First-principles data

compound, space group, system, theory, remark, N(E) within ~0.2 eV of EF [states/eV per atom]
TiV6Mn2, C2/m, "(100) surface, 17.6 Å film", GGA-PBEsol, -, 1.146
ZrTiN, C2/m, "(001)-oriented surface, 9.9 Å slab", GGA-PBEsol, -, 0.989
Mg₃Sc₄Cu, P4/mmm, "(110)-oriented surface, 4.6 Å slab", r²SCAN, -, 0.903
YAu, Cmcm, "(100)-oriented surface, 5.5 Å slab", GGA-PBEsol, -, 0.742
BaCo₂Si₂, I4/mmm, -, r2SCAN-L, -, 0.368
WTi₂VC₄, -, "thin (112̄0)-oriented layer, ≈8-Å-thick layer", LDA, -, 0.413
MoSi₂, -, "thin (101)-oriented layer, ≈12 Å thick, Si → Al substitution at the outermost Si sites", HSE, -, 0.565
Sc₄Pd₂Al, R3̄m, "(0001)-oriented surface, 22.0 Å slab", MS-B86bl, doubtful: the cell isn't fully relaxed, 0.681
ordered Ta₀.₅Nb₁.₅C, Pmn2₁, "(100)-oriented surface, 9.2 Å slab", LDA, -, 0.577
Mg3Au2In, Pmc21, "(110) surface, 11.9 Å film", GGA-PBEsol, doubtful, 0.356
Y3Sn7, Cmmm, "(100) surface, 6.5 Å film", GGA-PBEsol, "doubtful: the cells may differ in a second way, such as a distortion that only some of them made, so their differences needn't come from the stated change", 0.743
Ca₄Se₃, R3̄m, -, r²SCAN, -, 0.138